Computed values

According to DD-PBE0 on HSE06 geometries, zinc-site iron in OZn (charge +1, spin 5/2, about C3v symmetry, nucleus: Zn with 4 O at 1.95 to 2.03 Å, 3.26 Å from the atom with the most spin, mean of 9 alike) (remark: the isotropic part lacks core polarization) has an isotropic ⁶⁷Zn hyperfine coupling a of 0.47 MHz and an axial ⁶⁷Zn hyperfine coupling b (A∥ = a + 2b) of 0.20 MHz.
At the RPBE on rescaled r2SCAN geometries level, a suspended (100)-oriented film, 0.64 nm in thickness, of cubic NTi (space group Fm-3m) (thickness: 3 atomic layers, top-side adsorbate: ordered O at 5.6 atoms/nm², temperature: 300 K, transport direction: [001]) (remark: not checked against measurements; partly reconstructed from the ideal cut) shows a ballistic conductance per width of 5.85 G₀/nm, a ballistic conductance per cross-sectional area of 0.707 ×10¹⁵ S/m², a ratio to the bulk's ballistic conductance per area of 0.643, a ratio to the bulk's conductivity (at the same constant relaxation time) of 0.501 and a ratio to the clean film's ballistic conductance (along the same crystal direction) of 0.670.
At the ωB97X-D3(BJ) level, gaseous TeH(NMe2)⁻ (doublet, in loosely held pieces, anion of: (dimethylamido)hydridotellurium) shows a Hirshfeld charge on the Te atom of -0.76 e and a Hirshfeld spin population on the Te atom of 0.02.
At the DFT (PBEsol) level, Ta,N-codoped t-ZrO2 (P42/nmc) with 3.12% Ta on the cation sublattice and 1.56% N on the anion sublattice (σ = 0, single SQS configuration, Zr31TaO63N) (remark: the same calculation in r2SCAN+rVV10 missed its lab check) shows an energy relative to the polar Pca21 phase of 28.7 meV per formula unit.
At the PBEsol at r2SCAN's lattice level, oxygen-site nitrogen neighboring silicon-site phosphorus in tetragonal HfO4Si (space group I41/amd) (charge -2, Cs symmetry, local vibrational mode: the 2nd highest of 3, in a phonon gap) (remark: its lab check passed, but had no case like this) shows a harmonic wavenumber of 767 cm-1.
According to r2SCAN+rVV10, H2 adsorbed on amorphous Al2O3 with 7.2 OH per nm², carrying the product of MoCl5 → MoCl4* + Cl* (with one of the surface's O pulled off it and onto the Mo in the product's settled form, so that the unit has no bond to the surface) (supercell area of 1.11 nm²) (remark: one patch of a glass that a learned potential made; the precursor's own reaction is doubtful; the slab has a lower form) has a shortest distance from the molecule's H to the surface's Cl of 3.18 Å and a net Bader charge of the adsorbed molecule of 0.00 e.
At the HSE06 hybrid DFT level, Zn/Zr co-substituted wurtzite AlN with cation-site fractions of 4.17% Zn and 4.17% Zr (σ = 0, single SQS configuration, Al44Zn2Zr2N48) (remark: the same calculation in r2SCAN+rVV10 missed its lab check) shows an optical permittivity perpendicular to c of 4.32 and an optical permittivity along c of 4.53.
According to r2SCAN + Boltzmann transport with a constant mean free path, tetragonal LaRu2Si2 (space group I4/mmm) (r2SCAN-optimized geometry) (remark: this method missed its lab check; so anisotropic that a polycrystal's value can lie far from the mean) has an ordinary weak-field Hall coefficient at 295 K (negative if electron-like) (field along a) of 2.53 ×10⁻¹⁰ m³/C, an ordinary weak-field Hall coefficient at 295 K (negative if electron-like) (field along c) of 3.29 ×10⁻¹⁰ m³/C and an ordinary weak-field Hall coefficient at 295 K (negative if electron-like) (averaged over directions) of 2.79 ×10⁻¹⁰ m³/C.
At the HSE06 on r2SCAN geometries level, an In atom (bonded to 5 O at 2.03 to 2.22 Å) in amorphous 1:1:2 indium-gallium-zinc oxide (defect-free, melt-quenched sample 3) (remark: such values missed their lab check, which had only other elements; a learned potential made the glass) shows a quadrupole coupling C_Q of ¹¹⁵In of 369 MHz.
According to r2SCAN on r2SCAN+rVV10 geometries, the reaction B-O + HF → B-F + H-O of one molecule with one B-O bond in Si28B6P4O75 glass (a borophosphosilicate with Si, B and P in the atomic proportions 14:3:2) (for cleavage of one typical 1.36 Å bond between the B under attack (bound to 3 O) and the departing O (bound to 1 B and 1 Si, bond angle 127°)) (remark: not checked against measurements; the glass is a bond-switching model) has an energy of the molecule beside the bond before it reacts (relative to the free gas and the empty glass) of -0.58 eV.
At the CCSD(T)-corrected RPA+rSE//r2SCAN+rVV10 level, HfCl4 adsorbate on the (101) surface of α-cristobalite SiO2 bearing 2.4 Me3SiO– and 2.4 OH groups per nm² (undissociated, 0.61 molecules/nm²) (remark: not checked against measurements; distant slab atoms move, so it may depend on the cell's size; one of several forms of this termination) shows an adsorption energy (negative if bound) of -0.96 eV.
According to LC-ωPBE-D3(BJ)/SMD//B3LYP-D4, the breaking of the V-O bond in a cluster model of V2O5, VO(OH)2-OVO(OH)2, on reaction with H3PO4 in the aqueous phase (3 additional explicit waters, etchant concentration 1 mol/L, via initial coordination of the entering group to the metal) (remark: this method missed its lab check; the metal has fewer neighbors than in many solids, so may react far more easily than its film; the metal may hold too few waters; ωB97M-V's barriers on metals are below measured ones; forms with a further bridge, which can be much lower, were left out) has a Gibbs energy barrier at 25 °C (largest rise from the reactants or any minimum reached first) of 45.5 kJ/mol and a log10 of the Eyring rate per bond in s⁻¹ (25 °C, 1 mol/L of etchant) of 4.8.
At the PBE0-D3(BJ)//ωB97X-D3(BJ) level, the gas-phase dissociative ionization e⁻ + La(vinyl)Cl2 → La(vinyl)Cl + Cl⁺ + 2 e⁻ (remark: not checked against measurements) shows a thermochemical threshold energy at 0 K of 18.27 eV.
At the HSE06 hybrid DFT level, H on C's site in C (space group Fd-3m) shows a distance from the H atom to its nearest neighbour, C (charge -2) of 1.12 Å and a displacement of the H atom from the lattice site (charge -2) of 0.55 Å.
At the LAK on r2SCAN geometries level, an O atom (bonded to 1 In and 3 Zn; 2.91 Å from the defect) at interstitial H (charge -1; as H on metal; nearest metals Ga at 1.7 Å, Zn at 2.0 Å, Zn at 2.4 Å, Zn at 2.8 Å and Zn at 3.2 Å) in amorphous 2:1:3 indium-gallium-zinc oxide (remark: such values missed their lab check; a learned potential made the glass; usually not the lowest form at this charge; the sign means little, as η is near 1) shows a quadrupole coupling C_Q of ¹⁷O of -2.31 MHz.
According to r2SCAN meta-GGA, phosphorus-substituted Al0.67Sc0.33N in the wurtzite structure at an anion-site concentration of 8.33% (σ = 0, single SQS configuration, Al32Sc16P4N44) has a longitudinal sound speed along c at open circuit of 8.99 km/s.